Calculated properties

1. tetragonal SrIrNiSb₂ (space group P4/nmm): MVS mean density of states in a window of roughly ±0.2 eV centred on E_F 0.480 states/eV per atom
2. trigonal LaVN₂ (space group P3₁21), (101̄0) slab, 11.2 Å film: DFT (PBEsol) mean density of states in a window of roughly ±0.2 eV centred on E_F 0.596 states/eV per atom, spin polarisation near the Fermi level -2.06 %, maximum atom-resolved spin moment 0.580 Bohr magnetons
3. Ba4CaZn, (101) film, about 8 Å thick (on the ordered crystal's own axes): v2-sregTM mean density of states in a window of roughly ±0.2 eV centred on E_F 1.863 states/eV per atom
4. trigonal BaInGe (space group P3m1), (112̄0) slab, 6.8 Å film: hybrid DFT (HSE06) mean density of states in a window of roughly ±0.2 eV centred on E_F 0.318 states/eV per atom
5. tetragonal La₄CoTe₂ (space group I4/mmm), (100) slab, 12.1 Å film: DFT (PBEsol) mean density of states in a window of roughly ±0.2 eV centred on E_F 1.073 states/eV per atom
6. Fe₃AlGe, thin film exposing the (101̄1) face, about 8 Å thick (on the ordered crystal's own axes), with Ga for the outermost Al: DFT (r2SCAN) mean density of states in a window of roughly ±0.2 eV centred on E_F 0.552 states/eV per atom, spin polarisation near the Fermi level -27.57 %, maximum atom-resolved spin moment 2.834 Bohr magnetons
7. Ca₂MgPt₂, thin film exposing the (100) face, about 9 Å thick: hybrid DFT (HSE06) (remark: doubtful) mean density of states in a window of roughly ±0.2 eV centred on E_F 0.357 states/eV per atom
8. trigonal CuZnAs (space group P3̄m1), (0001) slab, 14.4 Å film: MVS mean density of states in a window of roughly ±0.2 eV centred on E_F 0.385 states/eV per atom